Calculated properties

Calculations on iron diffusing by the vacancy mechanism in cubic RuTi (Pm-3m, No. 221) (substitutional on the Ru site, paired with a Ru vacancy, chemical potentials limited by the elemental phases or spontaneous vacancy formation, competing compounds neglected) with PBEsol on r2SCAN geometries (remark: the same calculation in r2SCAN missed its lab check; an upper bound; diffusion in real samples may be far faster) yield an activation energy of diffusion with equilibrium vacancies, Ru-rich of 6.86 eV and an activation energy of diffusion with equilibrium vacancies, Ti-rich of 5.35 eV.
With RPBE on r2SCAN geometries, we obtain for titanium diffusing by the vacancy mechanism in hexagonal ZrB2 (P6/mmm, No. 191) (substitutional on the Zr site, paired with a Zr vacancy, chemical potentials limited by the elemental phases or spontaneous vacancy formation, competing compounds neglected) (remark: the same calculation in r2SCAN missed its lab check; may not be converged with the cell's size; diffusion in real samples may be far faster) an activation energy of diffusion with equilibrium vacancies, Zr-rich of 10.62 eV and an activation energy of diffusion with equilibrium vacancies, B-rich of 7.63 eV.
Calculations on ruthenium diffusing by the vacancy mechanism in orthorhombic IrSi (Pnma, No. 62) (substitutional on the Ir site, paired with an Ir vacancy, b < a < c setting, chemical potentials limited by the elemental phases or spontaneous vacancy formation, competing compounds neglected) with PBEsol on r2SCAN geometries (remark: the same calculation in r2SCAN missed its lab check; an upper bound; diffusion in real samples may be far faster) yield an activation energy of diffusion with equilibrium vacancies, Ir-rich of 4.72 eV and an activation energy of diffusion with equilibrium vacancies, Si-rich of 3.26 eV.
With optB86b-vdW on r2SCAN geometries, we obtain for In migration by the vacancy mechanism in MoC (P-6m2) (on C's site, paired with a vacancy of C, rich limits set by the pure elements or spontaneous vacancies, ignoring other compounds) (remark: the same calculation in r2SCAN missed its lab check; an upper bound; diffusion in real samples may be far faster) an activation energy of diffusion with equilibrium vacancies, Mo-rich of 3.73 eV and an activation energy of diffusion with equilibrium vacancies, C-rich of 4.18 eV.
With optB86b-vdW on r2SCAN geometries, we obtain for iron diffusing by the vacancy mechanism in orthorhombic Mo2C (Pbcn, No. 60) (substituting for Mo, with an Mo vacancy partner, cell setting a < c < b, rich conditions bounded by the elemental phases or by spontaneous vacancy formation, other compounds neglected) (remark: the same calculation in r2SCAN missed its lab check; diffusion in real samples may be far faster) an activation energy of diffusion with equilibrium vacancies, Mo-rich of 5.01 eV and an activation energy of diffusion with equilibrium vacancies, C-rich of 4.73 eV.
Calculations on manganese diffusing by the vacancy mechanism in hexagonal Hf (P63/mmc, No. 194) (substitutional on the Hf site, paired with V_Hf) with PBEsol on r2SCAN geometries (remark: the same calculation in r2SCAN missed its lab check on differences between solutes) yield an Ea for diffusion, equilibrium cv of 3.27 eV and an activation energy of diffusion at a fixed vacancy concentration of 0.91 eV.
With PBEsol on r2SCAN geometries, we obtain for beryllium diffusing by the vacancy mechanism in cubic Al (Fm-3m, No. 225) (substitutional on the Al site, paired with V_Al) (remark: the same calculation in r2SCAN missed its lab check on differences between solutes) an Ea for diffusion, equilibrium cv of 1.23 eV and an activation energy of diffusion at a fixed vacancy concentration of 0.54 eV.
With PBEsol on r2SCAN geometries, we obtain for zirconium diffusing by the vacancy mechanism in orthorhombic MoN (Pnma, No. 62) (replacing molybdenum, paired with a molybdenum vacancy, axes b < c < a, rich limits from the pure elements or spontaneous vacancy formation, competing compounds not considered) (remark: the same calculation in r2SCAN missed its lab check; the perfect host can distort, which makes this less sure; a structure wasn't relaxed in its final electronic state; diffusion in real samples may be far faster) an activation energy of diffusion with equilibrium vacancies, Mo-rich of 4.09 eV and an activation energy of diffusion with equilibrium vacancies, N-rich of 3.02 eV.
With RPBE on r2SCAN geometries, we obtain for sodium diffusing by the vacancy mechanism in cubic Mo3Al (Pm-3n, No. 223) (substitutional on the Mo site, paired with a Mo vacancy, chemical potentials limited by the elemental phases or spontaneous vacancy formation, competing compounds neglected) (remark: the same calculation in r2SCAN missed its lab check; an upper bound; diffusion in real samples may be far faster) an activation energy of diffusion with equilibrium vacancies, Mo-rich of 5.36 eV and an activation energy of diffusion with equilibrium vacancies, Al-rich of 5.05 eV.
Calculations on manganese diffusing by the vacancy mechanism in tetragonal MoSi2 (I4/mmm, No. 139) (substitutional on the Mo site, paired with a Mo vacancy, chemical potentials limited by the elemental phases or spontaneous vacancy formation, competing compounds neglected) with optB86b-vdW on r2SCAN geometries (remark: the same calculation in r2SCAN missed its lab check; may not be converged with the cell's size; an upper bound; a lower path may be missing; diffusion in real samples may be far faster) yield an activation energy of diffusion with equilibrium vacancies, Mo-rich of 9.39 eV and an activation energy of diffusion with equilibrium vacancies, Si-rich of 8.01 eV.
With RPBE on r2SCAN geometries, we obtain for Ru migration by the vacancy mechanism in Pd2Si (P-62m) (on Pd's site, paired with a vacancy of Pd, rich limits set by the pure elements or spontaneous vacancies, ignoring other compounds) (remark: the same calculation in r2SCAN missed its lab check; diffusion in real samples may be far faster) an activation energy of diffusion with equilibrium vacancies, Pd-rich of 2.69 eV and an activation energy of diffusion with equilibrium vacancies, Si-rich of 1.70 eV.
With optB86b-vdW on r2SCAN geometries, we obtain for copper diffusing by the vacancy mechanism in cubic RhAl (Pm-3m, No. 221) (substitutional on the Rh site, paired with a Rh vacancy, chemical potentials limited by the elemental phases or spontaneous vacancy formation, competing compounds neglected) (remark: the same calculation in r2SCAN missed its lab check; an upper bound; diffusion in real samples may be far faster) an activation energy of diffusion with equilibrium vacancies, Rh-rich of 4.95 eV and an activation energy of diffusion with equilibrium vacancies, Al-rich of 3.22 eV.
With RPBE on r2SCAN geometries, we obtain for osmium diffusing by the vacancy mechanism in cubic Mo (Im-3m, No. 229) (substitutional on the Mo site, paired with V_Mo) (remark: the same calculation in r2SCAN missed its lab check on differences between solutes) an Ea for diffusion, equilibrium cv of 3.61 eV and an activation energy of diffusion at a fixed vacancy concentration of 0.82 eV.
Calculations on antimony diffusing by the vacancy mechanism in tetragonal IrO2 (P42/mnm, No. 136) (substitutional on the Ir site, paired with an Ir vacancy, chemical potentials limited by the elemental phases or spontaneous vacancy formation, competing compounds neglected) with optB86b-vdW on r2SCAN geometries (remark: the same calculation in r2SCAN missed its lab check; a structure wasn't relaxed in its final electronic state; diffusion in real samples may be far faster) yield an activation energy of diffusion with equilibrium vacancies, Ir-rich of 7.47 eV and an activation energy of diffusion with equilibrium vacancies, O-rich of 4.64 eV.
Calculations on beryllium diffusing by the vacancy mechanism in hexagonal MoP (P-6m2, No. 187) (substitutional on the Mo site, paired with a Mo vacancy, chemical potentials limited by the elemental phases or spontaneous vacancy formation, competing compounds neglected) with RPBE on r2SCAN geometries (remark: the same calculation in r2SCAN missed its lab check; a structure wasn't relaxed in its final electronic state; an upper bound; diffusion in real samples may be far faster) yield an activation energy of diffusion with equilibrium vacancies, Mo-rich of 5.52 eV and an activation energy of diffusion with equilibrium vacancies, P-rich of 4.26 eV.
With DFT-r2SCAN, we obtain for Sc migration by the vacancy mechanism in TiN (Fm-3m) (on Ti's site, paired with a vacancy of Ti, rich limits set by the pure elements or spontaneous vacancies, ignoring other compounds) (remark: this method missed its lab check; diffusion in real samples may be far faster) an activation energy of diffusion with equilibrium vacancies, Ti-rich of 6.12 eV and an activation energy of diffusion with equilibrium vacancies, N-rich of 3.91 eV.
With optB86b-vdW on r2SCAN geometries, we obtain for nickel diffusing by the vacancy mechanism in hexagonal V2AlC (P63/mmc, No. 194) (substitutional on the Al site, paired with V_Al) (remark: the same calculation in r2SCAN missed its lab check; diffusion in real samples may be far faster) an activation energy for diffusion including the vacancy formation energy relative to bulk aluminum of 3.77 eV.
Calculations on indium diffusing by the vacancy mechanism in cubic HfC (Fm-3m, No. 225) (substitutional on the C site, paired with a C vacancy, chemical potentials limited by the elemental phases or spontaneous vacancy formation, competing compounds neglected) with PBEsol on r2SCAN geometries (remark: the same calculation in r2SCAN missed its lab check; diffusion in real samples may be far faster) yield an activation energy of diffusion with equilibrium vacancies, Hf-rich of 3.46 eV and an activation energy of diffusion with equilibrium vacancies, C-rich of 4.68 eV.
Calculations on gallium diffusing by the vacancy mechanism in cubic ZrN (Fm-3m, No. 225) (substitutional on the N site, paired with a N vacancy, chemical potentials limited by the elemental phases or spontaneous vacancy formation, competing compounds neglected) with RPBE on r2SCAN geometries (remark: the same calculation in r2SCAN missed its lab check; diffusion in real samples may be far faster) yield an activation energy of diffusion with equilibrium vacancies, Zr-rich of 2.81 eV and an activation energy of diffusion with equilibrium vacancies, N-rich of 4.78 eV.
Calculations on beryllium diffusing by the vacancy mechanism in hexagonal WC (P-6m2, No. 187) (substitutional on the W site, paired with a W vacancy, chemical potentials limited by the elemental phases or spontaneous vacancy formation, competing compounds neglected) with optB86b-vdW on r2SCAN geometries (remark: the same calculation in r2SCAN missed its lab check; may not be converged with the cell's size; diffusion in real samples may be far faster) yield an activation energy of diffusion with equilibrium vacancies, W-rich of 8.96 eV and an activation energy of diffusion with equilibrium vacancies, C-rich of 8.47 eV.
With PBEsol on r2SCAN geometries, we obtain for osmium diffusing by the vacancy mechanism in trigonal Ta2N (P-31m, No. 162) (substitutional on the Ta site, paired with a Ta vacancy, chemical potentials limited by the elemental phases or spontaneous vacancy formation, competing compounds neglected) (remark: the same calculation in r2SCAN missed its lab check; diffusion in real samples may be far faster) an activation energy of diffusion with equilibrium vacancies, Ta-rich of 5.71 eV and an activation energy of diffusion with equilibrium vacancies, N-rich of 4.12 eV.
Calculations on beryllium diffusing by the vacancy mechanism in hexagonal Zr (P63/mmc, No. 194) (substitutional on the Zr site, paired with V_Zr) with optB86b-vdW on r2SCAN geometries (remark: the same calculation in r2SCAN missed its lab check on differences between solutes) yield an Ea for diffusion, equilibrium cv of 3.09 eV and an activation energy of diffusion at a fixed vacancy concentration of 0.93 eV.
Calculations on magnesium diffusing by the vacancy mechanism in hexagonal Os (P63/mmc, No. 194) (substitutional on the Os site, paired with V_Os) with PBEsol on r2SCAN geometries (remark: the same calculation in r2SCAN missed its lab check on differences between solutes) yield an Ea for diffusion, equilibrium cv of 6.33 eV and an activation energy of diffusion at a fixed vacancy concentration of 2.85 eV.
Calculations on scandium diffusing by the vacancy mechanism in tetragonal NbAl3 (I4/mmm, No. 139) (substitutional on the Al site, paired with an Al vacancy, chemical potentials limited by the elemental phases or spontaneous vacancy formation, competing compounds neglected) with PBEsol on r2SCAN geometries (remark: the same calculation in r2SCAN missed its lab check; diffusion in real samples may be far faster) yield an activation energy of diffusion with equilibrium vacancies, Nb-rich of 2.91 eV and an activation energy of diffusion with equilibrium vacancies, Al-rich of 3.48 eV.